Calculated properties

In2CO [R3m], (11-20) surface, 5.5 Å film
functional: MACE-MPA-0 (machine-learned potential)
surface energy: 0.91 J/m²

(10-10)-oriented hexagonal GaP surface, 6.7 Å film
functional: PET-OMat-S (machine-learned potential)
surface energy: 0.63 J/m²
measured: GaP (zinc-blende, F-43m): surface energy 1.9 J/m² ((110) face)

(010)-oriented BaLaBi surface [No. 44], 7.8 Å film
functional: PET-OMAD-S (machine-learned potential)
surface energy: 0.40 J/m²

(110)-oriented CoTi surface [No. 221], 6.2 Å film
functional: LDA
remark: doubtful
surface energy: 2.15 J/m²

(11-20)-oriented HfMoC surface [No. 156], 7.8 Å film
functional: PBE
surface energy: 2.67 J/m²

(010)-oriented Mn2Fe3 surface [No. 69], 7.8 Å film
functional: optB88-vdW
remark: doubtful: it includes the strain energy of another functional's geometry
surface energy: 3.05 J/m²

Zn3SSeTe [P3m1], (11-20) surface, 6.1 Å film
functional: PBE
surface energy: 0.27 J/m²

(001)-oriented HfTa2C3 surface [No. 63], 4.5 Å film
functional: PET-OMat-S (machine-learned potential)
surface energy: 1.56 J/m²